CsGdCdTe3 [Cmcm] / r2SCAN+rVV10 shifted to the HSE06 gap / calculated optical absorption onset relative to E_g 0.25 eV / absorption threshold for vertical transitions at α = 10 μm⁻¹ 2.96 eV / direct-transition absorption coefficient α(589 nm) 0.00 per μm / theoretical maximum power conversion efficiency of a 0.5 μm thick solar cell from direct absorption 11.7 %
HgPoI [#12] / r2SCAN shifted to the HSE06 gap with spin–orbit coupling / calculated optical absorption onset relative to E_g 0.20 eV / absorption threshold for vertical transitions at α = 10 μm⁻¹ 1.22 eV / direct-transition absorption coefficient α(589 nm) 33 per μm / theoretical maximum power conversion efficiency of a 0.5 μm thick solar cell from direct absorption 18.7 %
AgSc2PuO8 [C2/m] / r2SCAN shifted to the HSE06 gap / calculated optical absorption onset relative to E_g 0.66 eV / absorption threshold for vertical transitions at α = 10 μm⁻¹ 3.05 eV / direct-transition absorption coefficient α(589 nm) 0.00 per μm / theoretical maximum power conversion efficiency of a 0.5 μm thick solar cell from direct absorption 8.6 %
LiTlS2 [#122] / r2SCAN shifted to the HSE06 gap / calculated optical absorption onset relative to E_g 0.02 eV / absorption threshold for vertical transitions at α = 10 μm⁻¹ 2.79 eV / direct-transition absorption coefficient α(589 nm) 0.00 per μm / theoretical maximum power conversion efficiency of a 0.5 μm thick solar cell from direct absorption 18.4 %
CsPbPSe4 [#62] / r2SCAN+rVV10 shifted to the HSE06 gap / calculated optical absorption onset relative to E_g 0.27 eV / absorption threshold for vertical transitions at α = 10 μm⁻¹ 3.20 eV / direct-transition absorption coefficient α(589 nm) 0.00 per μm / theoretical maximum power conversion efficiency of a 0.5 μm thick solar cell from direct absorption 9.3 %
Cs2K2OCl2 [#139] / r2SCAN+rVV10 shifted to the HSE06 gap / calculated optical absorption onset relative to E_g 0.27 eV / absorption threshold for vertical transitions at α = 10 μm⁻¹ 4.25 eV / direct-transition absorption coefficient α(589 nm) 0.00 per μm / theoretical maximum power conversion efficiency of a 0.5 μm thick solar cell from direct absorption 6.2 %
LiNb6Cl19 [Pmma] / r2SCAN+rVV10 shifted to the HSE06 gap / calculated optical absorption onset relative to E_g 0.08 eV / absorption threshold for vertical transitions at α = 10 μm⁻¹ 1.98 eV / direct-transition absorption coefficient α(589 nm) 15 per μm / theoretical maximum power conversion efficiency of a 0.5 μm thick solar cell from direct absorption 22.8 %
SmBi2O4Br [#123] / r2SCAN shifted to the HSE06 gap (remark: 4f levels left out) / calculated optical absorption onset relative to E_g 0.88 eV / absorption threshold for vertical transitions at α = 10 μm⁻¹ 4.22 eV / direct-transition absorption coefficient α(589 nm) 0.00 per μm / theoretical maximum power conversion efficiency of a 0.5 μm thick solar cell from direct absorption 3.2 %
KAg2CuSe2 [#12] / r2SCAN shifted to the HSE06 gap / calculated optical absorption onset relative to E_g 0.11 eV / absorption threshold for vertical transitions at α = 10 μm⁻¹ 2.81 eV / direct-transition absorption coefficient α(589 nm) 6.3 per μm / theoretical maximum power conversion efficiency of a 0.5 μm thick solar cell from direct absorption 19.5 %
MgGaAlTe3Se [#1] / r2SCAN+rVV10 shifted to the HSE06 gap / calculated optical absorption onset relative to E_g 0.28 eV / absorption threshold for vertical transitions at α = 10 μm⁻¹ 2.97 eV / direct-transition absorption coefficient α(589 nm) 0.00 per μm / theoretical maximum power conversion efficiency of a 0.5 μm thick solar cell from direct absorption 8.5 %
Cs2K2PuO6 [#12] / r2SCAN shifted to the HSE06 gap with spin–orbit coupling / calculated optical absorption onset relative to E_g 0.05 eV / absorption threshold for vertical transitions at α = 10 μm⁻¹ 4.12 eV / direct-transition absorption coefficient α(589 nm) 0.00 per μm / theoretical maximum power conversion efficiency of a 0.5 μm thick solar cell from direct absorption 9.8 %
CuC10N3H9Cl2 [C2] / r2SCAN+rVV10 shifted to the HSE06 gap / calculated optical absorption onset relative to E_g 0.06 eV / absorption threshold for vertical transitions at α = 10 μm⁻¹ 4.42 eV / direct-transition absorption coefficient α(589 nm) 0.00 per μm / theoretical maximum power conversion efficiency of a 0.5 μm thick solar cell from direct absorption 7.1 %